LDA run on D022 TiAl₃, under an applied pressure of 6 GPa finished: density of states within about 0.2 eV of the Fermi level = 0.410 states/eV per atom, mean Fermi velocity = 4.732 10⁵ m/s